[GW (G₀W₀@HSE06)] β-BaZn2P2: calculated band gap Eg = 0.83 eV
[r2SCAN+rVV10] orthorhombic Cs1 K1 Se1 (Pnma): calculated band gap Eg = 2.77 eV
[DFT-HSE06] NaSnN (P63mc): calculated band gap Eg = 1.79 eV
[DFT-HSE06] orthorhombic K2 Ni3 S4 (Fddd): calculated band gap Eg = 2.20 eV